Calculated properties

Task: estimate the r2SCAN on HSE06 geometries result for the Fe_i–Zn_Si center in Si-I (charge -1, spin 3/2, about C3v symmetry, nucleus: Si with 4 Si at 2.34 to 2.39 Å and 1 Fe at 2.46 Å, 2.46 Å from the atom with the most spin, mean of 3 alike).
Answer: spin density integrated over the atom's Voronoi cell 0.039 electrons